DFT results

Compound & Symmetry & Case & Method & Result \\
\hline
YAg7Al5 & C2 & Si substituting for Al (next to 6 Ag and 4 Al), 1 in 10 & r2SCAN & density of states within about 0.4 eV of the Fermi level 0.274 states/eV per atom \\
TaNbMoRh & F-43m, no. 216 & Vac_Rh^{0}, 32-site supercell & HSE06 & density of states within about 0.4 eV of the Fermi level 0.634 states/eV per atom \\
GdCd2 (11-20) surface & P6/mmm, no. 191 & 4.9 Å thin film & HSE06 & density of states within about 0.2 eV of the Fermi level 0.805 states/eV per atom; spin polarisation near the Fermi level 16.70 %; largest spin moment on one atom 7.694 μB \\
LaInF6 & Fm-3m, no. 225 & La_In^{0}, 32-atom host supercell, chemical potentials taken from the elemental phases & PBEsol & formation energy -4.93 eV \\